Calculated properties

1. a free-standing (101) film of 5 cation layers cut from tetragonal (P42/nmc) HfO2, indexed on a 3.6 × 3.6 × 5.2 Å cell, with 1 H2O taken up on each face per 45 Å² cell: one-shot HSE06 on r2SCAN+rVV10 orbitals and geometries (remark: not checked against measurements; sensitive to the arrangement of H) change in ionisation energy from the bare film (from the bulk band edge, mean of both faces) -0.44 eV
2. Pt (Fm-3m, #225), Nb_Pt at the ISF on the (111) plane: r2SCAN (remark: not checked against measurements) segregation energy (on the site nearest the fault plane, negative if bound) -0.088 eV
3. La-substituted AlN in the zinc blende structure, with a La cation site fraction of 25%, 0 GPa, Al36La12N48 quasirandom supercell, single configuration: r2SCAN (remark: not checked against measurements) energy relative to the wurtzite phase -100.9 meV per formula unit
4. gas-phase reaction ReI(CO)5 → ReI(CO)4 + CO: ωB97M(2)//PBE0-D3(BJ) (remark: not checked against measurements) bond dissociation enthalpy at 298 K 141.4 kJ/mol
5. gadolinium-doped Hf0.5Zr0.5O2, antipolar orthorhombic phase (Pbca), 6.25% of cation sites doped, 1.56% of oxygen sites vacant as compensation, lattice-matched to the polar phase's (001) plane under -1% biaxial strain, own minimum-energy orientation, cation disorder from a single Hf15Zr15Gd2O63 SQS: r2SCAN+rVV10 mean Bader charge of Gd 2.19 e, mean Bader charge of Hf 2.73 e, mean Bader charge of Zr 2.68 e, mean Bader charge of O -1.36 e
6. SiHCl(a) → SiH(a) + Cl(a) on the Si-terminated (110) face of Mo3Si: harmonic transition-state theory on optB88-vdW//rev-vdW-DF2 (remark: the same calculation in rev-vdW-DF2 missed its lab check on barriers) log10 of the forward rate constant in s⁻¹ (200 °C) 8.9, log10 of the forward rate constant in s⁻¹ (300 °C) 9.6, log10 of the forward rate constant in s⁻¹ (400 °C) 10.1, log10 of the backward rate constant in s⁻¹ (300 °C, per site at unit coverages) 9.9
7. the gas-phase dissociation Sc(OH) → Sc + OH: PBE0-D3(BJ)//ωB97X-D3(BJ) (remark: not checked against measurements) bond dissociation energy at 0 K 4.87 eV
8. AlN(10-10), with one NH2 on each top Al and one H on each top N, after replacing 6.5 NH2 per nm² by Cl, reaction NH2(surface) + HCl(g) → Cl(surface) + NH3(g), 0.93 nm² cell: HSE06//r2SCAN+rVV10 (remark: not checked against measurements) mean reaction energy (from zero up to this coverage) -0.80 eV, mean reaction energy (from 4.3 per nm² up to this coverage) -0.44 eV